Calculated properties

At the HSE06@PBE level, ordered MoS₁.₅Te₀.₅ (Pmn2₁) shows a calculated band gap of 0.74 eV.

Measurements on unstrained ZnSe (F-43m) find a band gap of 2.7 eV (bulk). According to GW (G0W0@LDA), ZnSe (F-43m) (on the lattice of ZnS) has a calculated band gap of 2.63 eV.

In experiments on Se (R-3), the band gap is 1.9 eV (rhombohedral (Se6 rings)). At the HSE06 hybrid DFT level, Se (R3̄) shows a calculated band gap of 2.08 eV.

According to GW (G0W0@PBE), Hf₂PtNiGe₂ (P4̄m2) has a calculated band gap of 0.71 eV.